Calculated properties

loss of one Cl atom from adsorbed SiH$_2$Cl$_2$ to the Rh(100) surface, leaving SiH$_2$Cl* and Cl* by r²SCAN+rVV10//rev-vdW-DF2 (remark: the same calculation in rev-vdW-DF2 missed its lab check; it probably has a faster way to split; no saddle was found on the path; a reactant or product has no intact minimum; further bonds break past the saddle) => top of the proposed energy profile, referenced to the adsorbed reactant 0.00 eV, maximum energy along the proposed reaction path, relative to the gas-phase reactant -0.87 eV
monoclinic Ga$_2$O$_3$, nearest-neighbor N$_\text{O}$–Fe$_\text{Ga}$ pair, charge +1, spin 5/2, on the Ga site with 6 O at a mean 2.00 Å and the O site with 3 Ga at a mean 1.87 Å, about Cs symmetry, nucleus: Ga with 4 O at 1.83 to 1.86 Å, 3.34 Å from the atom with the most spin, mean of 2 alike by PBEsol on HSE06 geometries (remark: the isotropic part lacks core polarization) => isotropic hyperfine parameter a(⁶⁹Ga) 11.0 MHz, ⁶⁹Ga anisotropic hyperfine parameter b (A∥ = a + 2b) 0.97 MHz
non-crystalline In-Ga oxide of metal composition In:Ga = 2:1, O atom (bonded to 3 In and 1 Ga; to 2 In and 1 Ga without the defect; 2.93 Å from the defect) at an O vacancy with one H 2.6 Å away (charge -1; as H on metal; the missing O was bonded to 3 In and 1 Ga; the metals nearest to the vacant site are In at 1.7 Å, Ga at 2.2 Å, In at 2.2 Å, Ga at 2.5 Å and Ga at 3.5 Å) by r²SCAN (remark: not checked against measurements; a learned potential made the glass; metals trap two of the electrons, and in HSE06 such forms are almost never as stable as charge +1; without the cell's charged background, about 0.2 eV higher per unit of positive charge; with the core hole its sign may differ) => O 1s BE shift (initial state only) vs. mean O BE of the defect-free film 0.75 eV, defect-induced initial-state shift in the O 1s binding energy of the same atom 0.08 eV
OH-terminated α-cristobalite SiO$_2$(101) with 4.9 single Si-OH groups per nm², band of the Mo-Cl stretch of Cl bonded to Mo (mixed with the skeletal bend at Mo bonded to three Cl and two O; one mode per cell) at the reacting site before the step O-MoOCl3* + H2S → O-MoOCl2(SH)* + HCl (earlier: MoOCl4 binds at O-H and loses Cl as HCl), cell area 1.6 nm² by rev-vdW-DF2 => average length of the bonds undergoing the stretching vibration 2.329 Å
the gas-phase ligand exchange WO2Cl2 + SiF4 → WO2ClF + SiClF3 by CCSD(T)//ωB97X-D3(BJ) (remark: not checked against measurements; its basis overbinds saddles with such heavy atoms, so the barrier is probably too low) => singlet TS enthalpy relative to isolated reactants (T = 298 K) 109.6 kJ mol⁻¹
NbB2 in P6/mmm, Ni on B's site by r²SCAN (remark: not checked against measurements; the ideal crystal is unstable in this method) => Ni impurity formation energy, referenced to bulk Ni and bulk B -0.10 eV
interstitial H in amorphous In-Ge oxide (In:Ge = 5:1), charge +1, as a hydroxyl whose O is bonded to In at 2.10 Å, In at 2.36 Å, with the next O 2.27 Å from H by r²SCAN (remark: a learned potential made the glass; this method's wavenumbers just missed their lab check) => harmonic vibrational frequency of the O-H stretch 3602 cm^-1, d(O–H) 0.973 Å, Bader charge on H 0.57 e
fourth transition state in the aqueous cleavage of the Si-N bond of Si(NH2)2F-N(SiH3)2 (a cluster model of silicon nitride) by H3PO4 with H3O⁺, 3 further explicit waters, etchant at 1 mol/L, its parts already together, associative path; at this point: H transfer by B3LYP-D4/C-PCM => length of the Si–N bond to the leaving group 1.812 Å, modulus of the imaginary frequency ω$_i$ 278 cm^-1